Computed values

With r²SCAN, we obtain for a neutral La vacancy in LaAgOSe (space group P4/nmm) (La-rich) a formation enthalpy of 10.4 eV. With r²SCAN, we obtain for a neutral O vacancy defect (Vac_{O}) in NbLuBa2O6 (space group Fm-3m) (under oxygen-rich conditions) a formation enthalpy of 6.8 eV. Calculations on a neutral Se vacancy defect (Vac_{Se}) in CdCu2SiTe2Se2 (space group Fmm2) (under selenium-rich conditions) with r²SCAN+rVV10 yield a formation enthalpy of 2.7 eV. Calculations on a neutral O vacancy defect (Vac_{O}) in CrAlPt2O8 (space group Immm) (under oxygen-rich conditions) with r²SCAN+U yield a formation enthalpy of 2.6 eV. Calculations on a neutral O vacancy defect (Va_{O}) in epsilon-V4Ag2O11 (under oxygen-rich conditions) with r²SCAN+rVV10 yield a formation enthalpy of 1.7 eV. Calculations on a neutral W vacancy defect (Vac_{W}) in WNa2O4 (space group Fd-3m) (under tungsten-rich conditions) with r²SCAN yield a formation enthalpy of 13.8 eV. With r²SCAN+rVV10, we obtain for a neutral Ga vacancy in SrGa2Te4 (space group Cccm) (Ga-rich) a formation enthalpy of 3.1 eV. With r²SCAN+rVV10, we obtain for a neutral Sb vacancy defect (Vac_{Sb}) in Sb3Te2Se2 (space group C2/m) (under antimony-rich conditions) a formation enthalpy of -1.1 eV. Calculations on a neutral O vacancy defect (Vac_{O}) in copper metaborate CuB2O4 (under oxygen-rich conditions) with r²SCAN yield a formation enthalpy of 3.8 eV. Calculations on a neutral Te vacancy defect (Vac_{Te}) in Cd2MgTe3 (space group Cc) (under tellurium-rich conditions) with r²SCANh yield a formation enthalpy of 3.2 eV. With r²SCAN+rVV10, we obtain for a neutral Cd vacancy in Cd4Te2SeS (space group I-42m) (Cd-rich) a formation enthalpy of 2.9 eV. With r²SCAN, we obtain for a neutral Sr vacancy defect (Vac_{Sr}) in Tl2PdSr (space group Cmcm) (under strontium-rich conditions) a formation enthalpy of 2.4 eV. Calculations on a neutral S vacancy defect (Vac_{S}) in InYS3 (space group Cmc2_1) (under sulfur-rich conditions) with HSE06+D3 yield a formation enthalpy of 2.5 eV. With r²SCAN+rVV10, we obtain for a neutral In vacancy defect (Vac_{In}) in In4BiSe3 (space group I4/mmm) (under indium-rich conditions) a formation enthalpy of 0.3 eV. Calculations on a neutral N vacancy defect (Vac_{N}) in GaAcN (space group R-3m) (under nitrogen-rich conditions) with r²SCAN yield a formation enthalpy of 2.5 eV. Calculations on a neutral Si vacancy defect (Vac_{Si}) in BiLiSiO4 (space group Pna2_1) (under silicon-rich conditions) with r²SCAN yield a formation enthalpy of 11.7 eV. With r²SCAN, we obtain for a neutral N vacancy defect (Vac_{N}) in HfBaN2 (space group P4/nmm) (under nitrogen-rich conditions) a formation enthalpy of 3.6 eV. Calculations on a neutral Zr vacancy defect (Vac_{Zr}) in vacancy-ordered double perovskite ZrTl2Cl6 (space group Fm-3m) (under zirconium-rich conditions) with r²SCAN+rVV10 yield a formation enthalpy of 12.0 eV. With r²SCAN+rVV10, we obtain for a neutral S vacancy defect (Vac_{S}) in In2MgCu2S5 (space group C222_1) (under sulfur-rich conditions) a formation enthalpy of 2.2 eV. Calculations on a neutral Zn vacancy in chalcopyrite ZnGeAs2 (space group I-42d) (Zn-rich) with r²SCAN+rVV10 yield a formation enthalpy of 2.1 eV. Calculations on a neutral Zn vacancy defect (Vac_{Zn}) in Zn2Pd2Ba (space group Fddd) (under zinc-rich conditions) with r²SCAN yield a formation enthalpy of 1.2 eV. With r²SCAN+rVV10, we obtain for a neutral Si vacancy in InSiTe3 (space group R-3) (Si-rich) a formation enthalpy of 2.0 eV. Calculations on a neutral Te vacancy defect (Vac_{Te}) in Cd2GeTe4 (space group I-4) (under tellurium-rich conditions) with r²SCAN yield a formation enthalpy of 1.6 eV. Calculations on a neutral O vacancy defect (Vac_{O}) in X2-Y2SiO5 (space group C2/c) (under oxygen-rich conditions) with r²SCAN yield a formation enthalpy of 6.2 eV. With r²SCAN, we obtain for a neutral La vacancy defect (Vac_{La}) in Sn2PdLa (space group Cmcm) (under lanthanum-rich conditions) a formation enthalpy of 3.7 eV. Calculations on a neutral Pb vacancy in Pb2SeS (space group R-3m) (Pb-rich) with r²SCAN+rVV10 yield a formation enthalpy of 2.0 eV. With r²SCAN+rVV10, we obtain for a neutral Sn vacancy defect (Vac_{Sn}) in Sn2Li2S3 (space group C2/m) (under tin-rich conditions) a formation enthalpy of 0.6 eV. Calculations on a neutral Bi vacancy defect (Vac_{Bi}) in Bi3O2S3 (space group I4/mmm) (under bismuth-rich conditions) with r²SCAN+rVV10 yield a formation enthalpy of 1.9 eV. Calculations on a neutral N vacancy defect (Vac_{N}) in Th3SmN4 (space group Pm-3m) (under nitrogen-rich conditions) with r²SCAN yield a formation enthalpy of 4.3 eV. With r²SCAN+rVV10, we obtain for a neutral Hg vacancy defect (Vac_{Hg}) in Hg4TeSe2S (space group I-42m) (under mercury-rich conditions) a formation enthalpy of 1.5 eV. With r²SCAN+rVV10, we obtain for a neutral Al vacancy defect (Vac_{Al}) in defect chalcopyrite Al2ZnTe4 (under aluminum-rich conditions) a formation enthalpy of 2.8 eV. With r²SCAN+rVV10, we obtain for a neutral Al vacancy defect (Vac_{Al}) in AlBa3Sb3 (space group Cmce) (under aluminum-rich conditions) a formation enthalpy of 2.4 eV.